Calculated properties

CoIn₆ (space group P4/mmm, #123), Ga dopant on an In site (site 1 of 3), 1 in every 24 substituted; DFT-r2SCAN; D(E) averaged from about 0.4 eV below to about 0.4 eV above E_F 0.570 states/eV per atom
AlAs₃Ga₃P (space group Pmm2, #25), neutral Ga antisite on the P site, 32-atom simulation cell; DFT-HSE06; calculated max. energy gap near E_F 0.894 eV; calculated E_gap (HOMO-LUMO) 0.000 eV; total magnetic moment per cell 0.000 μ_B; largest local magnetic moment (spin contribution) 0.000 μ_B
IrPdSnZn (space group I4̄m2, #119), neutral vacancy on the Sn sublattice, 32-atom simulation cell; DFT-HSE06; D(E) averaged from about 0.4 eV below to about 0.4 eV above E_F 0.234 states/eV per atom
S₃SbY (space group P2₁/m, #11); DFT-PBEsol; formation enthalpy -1.21 eV per atom
Pb₇S₃Se₄ (space group Cm, #8), Te dopant on a Se site (site 1 of 4), 1 in every 12 substituted; PET-OMAD-S (machine-learned potential); substitutional energy 0.44 eV
Al₂N₄ScY (space group R3m, #160); DFT-PBEsol (remark: without LO-TO splitting); highest optical phonon frequency at Γ 704 cm-1
CuHf₄Zr (space group P4/mmm, #123), (110) face, film thickness 8.8 Å; TM (remark: doubtful: it includes the strain energy of another functional's geometry); specific surface energy 2.05 J m-2
AgAlCuSc (space group F4̄3m, #216), neutral Ag antisite on the Al site, 32-atom simulation cell; LAK; D(E) averaged from about 0.4 eV below to about 0.4 eV above E_F 0.398 states/eV per atom
AlMn (space group Pm3̄m, #221), Re dopant on an Al site, 1 in every 16 substituted; DFT-PBEsol; substitutional energy 0.18 eV
NiFe (space group I41/amd), (110) surface, 9.9 Å film; BEEF-vdW; workfunction 4.33 eV
CY₃, (112̄0) thin film, thickness ≈ 7 Å; HISS+SOC; calculated E_g 0.00 eV
SrAgAl6 (space group P4/mmm), neutral Sr vacancy, 32-atom cell; DFT-PBEsol; D(E) averaged from about 0.4 eV below to about 0.4 eV above E_F 0.292 states/eV per atom
Ca3Pt6PdB2 (space group C2/m), Au substituting for Pt, 1 in 18; DFT-PBEsol; D(E) averaged from about 0.4 eV below to about 0.4 eV above E_F 0.251 states/eV per atom
CuGe₂Hf (space group P4/nmm, #129), (100) face, film thickness 3.8 Å; DFT-HSE06; D(E) averaged from about 0.2 eV below to about 0.2 eV above E_F 0.314 states/eV per atom
IrTa (space group Pmma, #51), (001) face, film thickness 9.6 Å; HSE12s; D(E) averaged from about 0.4 eV below to about 0.4 eV above E_F 0.642 states/eV per atom
Zr2TiO6 (space group P42/mnm), (100) surface, 9.5 Å film; HISS; valence band maximum below the vacuum level 9.30 eV